DFT results

(111)-oriented silicon with H termination (1 H per surface Si), reaction Si-H* + SiH3(NiPr2) → Si-SiH3* + HNiPr2 (ligand exchange on a hydrogen-ended surface), lateral cell size 1.15 nm² by r2SCAN+rVV10 (remark: its k-points omit Γ, so the gap may be too wide) -> calculated energy gap of the unreacted thin slab including surface states 1.43 eV, calculated band gap of the thin slab after the reaction step (surface states included, any gas-phase product removed) 1.43 eV